Computed values

barium zinc fluoride (Ba$_{2}$ZnF$_{6}$) (P$\bar{3}$m1, no. 164)
functional: r2SCAN
mass density: 5.778 g/cm3
mean distance to the closest neighbouring atom: 2.189 Å
lattice constant a: 5.788 Å
c-axis length: 4.498 Å
mean distance d$_{avg}$ of the 6 nearest atoms from the Zn site: 2.026 Å

zinc nitride (ZnN$_{2}$) (P6/mmm, no. 191)
functional: PBEsol
mass density: 4.012 g/cm3
mean distance to the closest neighbouring atom: 1.546 Å
lattice constant a: 2.749 Å
c-axis length: 5.906 Å
mean distance d$_{avg}$ of the 10 nearest atoms from the Zn site: 2.831 Å

NaRb2TlCl6 (R-3)
functional: r2SCAN
mass density: 3.465 g/cm3
mean distance to the closest neighbouring atom: 2.761 Å
lattice constant a: 7.542 Å
c-axis length: 17.83 Å
mean distance d$_{avg}$ of the 6 nearest atoms from the Na site: 2.747 Å

tantalum germanide (TaGe) (P$\bar{6}$m2, no. 187)
functional: r2SCAN
mass density: 12.53 g/cm3
mean distance to the closest neighbouring atom: 2.706 Å
lattice constant a: 3.088 Å
c-axis length: 4.070 Å
mean distance d$_{avg}$ of the 6 nearest atoms from the Ge site: 2.706 Å

TaNiGa intermetallic (F$\bar{4}$3m, no. 216), under biaxial strain of +1% in the (001) plane
functional: HSE06
mass density: 10.98 g/cm3
mean distance to the closest neighbouring atom: 2.477 Å
minimum distance from Ga to its nearest neighbors: 2.477 Å
maximum first-shell Ga–neighbour separation r$_{max}$: 2.477 Å
strain perpendicular to the (001) plane: -0.757 %

MgCd2P2 (P-3m1)
functional: r2SCAN
mass density: 5.020 g/cm3
mean distance to the closest neighbouring atom: 2.653 Å
lattice constant a: 4.182 Å
c-axis length: 6.794 Å
mean distance d$_{avg}$ of the 7 nearest atoms from the P site: 2.738 Å

Au$_{2}$Ag$_{3}$ intermetallic (R$\bar{3}$m, no. 166)
functional: r2SCAN
mass density: 13.75 g/cm3
mean distance to the closest neighbouring atom: 2.890 Å
lattice constant a: 2.890 Å
c-axis length: 35.96 Å
mean distance d$_{avg}$ of the 12 nearest atoms from the Au site: 2.909 Å

lead oxide (PbO) (P4$_{2}$/mnm, no. 136)
functional: r2SCAN
mass density: 9.672 g/cm3
mean distance to the closest neighbouring atom: 2.310 Å
lattice constant a: 5.477 Å
c-axis length: 5.109 Å
mean distance d$_{avg}$ of the 4 nearest atoms from the Pb site: 2.469 Å
measured: PbO (phase not stated): density 9.6 g/cm³